Compound & Symmetry & Functional & Remark & Mixing enthalpy with respect to I-42d CuInTe2 and I-42d LiInTe2 [meV atom⁻¹] \\
\hline
LiCuIn2Te4 & No. 82 & LAK & doubtful: it includes the strain energy of another functional's geometry & 4.161 \\